Simulation summary

crystal & symmetry & theory & mean atomic volume [Å³ per atom] \\
\hline
Zr₃SSe₅ & P3m1, trigonal & HSE06+D3(BJ) & 23.4 \\